DFT results

| Compound | Space group | System | Functional | Remark | Result |
|---|---|---|---|---|---|
| Nb1 Ni1 Si2 Zr1 | C2/m, monoclinic | (100) surface, t_film = 8.7 Å | PBEsol | - | vacuum work function 3.92 eV |
| Ni1 Si1 Zr1 | Imm2, orthorhombic | (100) surface, t_film = 9.8 Å | MS1 | - | density of states N(E) averaged over approximately E_F ± 0.2 eV 0.680 states/eV per atom |
| Ba1 Se2 Zn1 | P4₂/m, tetragonal | (101) surface, t_film = 8.5 Å | HSE06 | - | calculated energy gap 3.09 eV |
| RbCaCl3 | P4/mbm | (100) surface, 11.0 Å film | PBEsol | - | valence band maximum below the vacuum level 7.08 eV |
| Cd1 In2 P4 Sn1 | I-42m, tetragonal | - | PBEsol+D3(BJ) | - | E_f -0.11 eV/atom |
| V3Ru | Fm-3m | (110) surface, 10.4 Å film | HISS | - | density of states N(E) averaged over approximately E_F ± 0.2 eV 0.610 states/eV per atom |
| F2 Ra2 Te1 | I4/mmm, tetragonal | As incorporated on the Te sublattice, 1-in-5 replacement | PBEsol+SOC | doubtful: differences from other cells or methods may come from unequal k-meshes, smearings or other settings | maximum spin magnetic moment on a single atom 0.260 Bohr magnetons |
| Ba1 Ca1 Sn2 Zn2 | P-3m1, trigonal | neutral Sn-on-Zn antisite defect, 24-atom supercell | r2SCAN+SOC | - | density of states N(E) averaged over approximately E_F ± 0.4 eV 0.225 states/eV per atom |